r2SCAN with semicore states predicts that an In atom (bonded to 5 O at 2.05 to 2.20 Å) in amorphous InGaZnO4 (cooled at 270 K/ps) (defect-free, quenched sample 4) (remark: such values missed their lab check, which had only other elements; a learned potential made the glass) has a ¹¹⁵In NMR quadrupolar coupling parameter C_Q of 303 MHz.